gas-phase reaction AsH2(SH) → AsH + H2S; transition-state theory on CCSD(T)//PBE0-D3(BJ) (remark: not checked against measurements; the products need a change of spin); lg(k∞/s⁻¹) at T = 200 °C -8.6; lg(k∞/s⁻¹) at T = 300 °C -4.7; lg(k∞/s⁻¹) at T = 400 °C -2.0